According to TASK, near-interface N_O with added H in a-SiO₂/a-InGaZnO₄ (model 2) (distance from interface 1 into the amorphous InGaZnO₄: 1.5 Å) (remark: one site in one model; a metastable level in HSE06; the passivant doesn't stay bonded at the defect; a nearby site is lower; a lower state of another sort isn't counted; includes a wider rearrangement of the stack; an unsure charge correction; its depth differs with its charge; the same calculation in HSE06 missed its lab check) has a thermodynamic transition level ε(+5/+4) relative to the valence band maximum of amorphous InGaZnO₄ of 1.08 eV.